- MoO adsorbed on Mo(321) precovered with 16.2 Si per nm², 1.11 nm² cell: RPBE//rev-vdW-DF2 (remark: the same calculation in rev-vdW-DF2 missed its lab check on clean surfaces) formation energy E<sub>f</sub> with respect to solid molybdenum and gaseous H<sub>2</sub>O and H<sub>2</sub> -0.65 eV, ΔE<sub>ads</sub> relative to the clean surface (positive = weaker adsorption) 0.50 eV
- the gas-phase abstraction SnCl4 + H → SnCl3 + HCl: PBE0-D3(BJ)//ωB97X-D3(BJ) (remark: the same calculation in ωB97M-V missed its lab check on activation energies) enthalpy of the doublet transition state relative to the separated reactants at 298 K 12.2 kJ mol⁻¹
- amorphous In-Ga mixed oxide with a molar In-to-Ga ratio of 1:1, O atom (neighbours In at 2.11 Å (which has 5 O), In at 2.14 Å (6 O), In at 2.19 Å (5 O), In at 2.55 Å (5 O); 3.18 Å from the defect) at an O vacancy holding one H (charge +1; as H on metal; the missing O was bonded to 3 In; nearest metals In at 2.0 Å, In at 2.2 Å, In at 2.5 Å, Ga at 3.4 Å and In at 3.4 Å): r2SCAN ΔSCF (remark: not checked against measurements; a learned potential made the glass; without the cell's charged background, about 0.2 eV higher per unit of positive charge) O 1s core-level binding energy shift relative to the O average in the defect-free film 0.08 eV
- planar-constrained hexagonal h-GaN with 16.7% of the cations replaced by Lu, clamped to the wurtzite phase's (0001) plane at +2% biaxial strain, one quasi-random Ga40Lu8N48 cell: HSE06 on r2SCAN+rVV10 geometries (remark: not checked against measurements) relative energy with respect to the wurtzite film 373.3 meV per formula unit
- oxygen vacancy near the a-ZrO<sub>2</sub>/a-Al<sub>2</sub>O<sub>3</sub> interface, 3.1 Å into the amorphous Al2O3 from interface 2, at a site bonded to 3 Al: TASK (remark: one site in one model; a metastable level in HSE06; the same calculation in HSE06 missed its lab check) (+1/0) charge transition level above the VBM of amorphous ZrO<sub>2</sub> 3.72 eV
- α-cristobalite SiO2(101) with 4.9 single silanols per nm², reaction O-GaMe2* + NH3 → O-GaMe(NH2)* + CH4 (co-reactant's ligand exchange; following O-H* + GaMe3 → O-GaMe2* + CH4; the grafted Ga is bonded to one O and one OH of the surface), 1.63 nm² cell: rev-vdW-DF2//r2SCAN+rVV10 (remark: not checked against measurements) adsorption energy before reaction (negative if bound) -0.95 eV, overall reaction energy, from separated reactants to separated products -0.38 eV, reaction energy for the lowest-energy site found, between separated reactants and separated products -0.76 eV, product-complex energy relative to the separated reactants (products adsorbed, not yet desorbed) -0.49 eV, desorption energy of the gaseous product 0.11 eV
- amorphous SiOCN with 11% H (modelled as Si40O40N18C10H14), reaction Si-N + NH3 → Si-NH2 + H-N of one molecule with one Si-N bond, at one 1.75 Å bond picked for a low transition state and for a low product, with the attacked Si bonded to 2 O and 2 N, and the leaving N to 3 Si at angles of 125° and 126° to the bond: r2SCAN+rVV10 (remark: the glass is a bond-switching model) ZPE correction to the energy of the unreacted molecule next to the bond (relative to the free gas and bare glass) 0.05 eV, zero-point correction to E<sub>TS</sub>, with the free gas and the empty glass as reference 0.02 eV, ZPE(products) − ZPE(free reactant molecule) − ZPE(empty glass) 0.08 eV
- molybdenum cluster (n = 5) on a monolayer MoTe<sub>2</sub> support, lowest form found, unreacted with the surface: DFT-PBEsol (remark: the same calculation in r2SCAN+rVV10 missed its lab check) excess energy per atom relative to the bulk metal 2.89 eV, binding energy per atom relative to free atoms (positive = bound) 4.23 eV